DFT results

Si: the Si(001) surface with 2 Ge and 3 H added, structure 27cd29
functional: PBEsol
energy relative to the initial configuration: 0.02 eV